First-principles data

Within r2SCAN molecular dynamics, a recoiling Si atom in SiO2 (α-quartz structure, bonded to 4 O, 180-atom cell at 0 K, kicked about 3° off [11-20], 56° from pointing at a bonded neighbour, on a line that passes 0.3 Å from the Si atom 4.9 Å ahead, one trajectory after a recoil of 35.7 eV) is found to have a t(E_pot,max) of 51.6 fs, a PKA displacement at the potential energy maximum of 4.04 Å, a shortest O-O interatomic distance in the supercell during the trajectory of 2.14 Å, a d_min(O–Si) reached in the cell of 1.38 Å and a shortest Si-Si interatomic distance in the supercell during the trajectory of 2.25 Å. A recoiling In atom in InGaAs2 (CuAu-ordered zinc blende structure, bonded to 4 As, 144-atom cell at 0 K, kicked about 3° off [001], 50° from pointing at a bonded neighbour, on a line that passes 2.0 Å from the As atom 1.7 Å ahead, one trajectory after a recoil of 18.8 eV) was studied in r2SCAN molecular dynamics, where its t(E_pot,max) equals 194.4 fs, its PKA displacement at the potential energy maximum equals 4.07 Å, its shortest As-As interatomic distance in the supercell during the trajectory equals 2.19 Å, its d_min(As–Ga) reached in the cell equals 2.18 Å, its d_min(As–In) reached in the cell equals 2.14 Å and its shortest Ga-Ga interatomic distance in the supercell during the trajectory equals 3.45 Å.